{"compound": "splitting of surface-bound SiH₂I₂ into adsorbed SiHI₂ and one hydrogen adatom on the silicon-terminated (101̄2) face of TaSi₂ precovered with 6.5 iodine atoms per square nanometer", "system": "surface cell area 1.53 nm²", "method": "r2SCAN+rVV10//rev-vdW-DF2", "remark": "the same calculation in rev-vdW-DF2 missed its lab check on clean surfaces' barriers; the surface itself rearranges; the layer rearranges into a higher form than its reference, and a lower one may exist; the barrier may be far too high, as the path may not begin at the reactant's lowest pose; the search may have missed a lower arrangement of the layer; a lower path, on which other bonds change too, may exist", "reverse activation barrier from the separately adsorbed products [eV]": 1.68}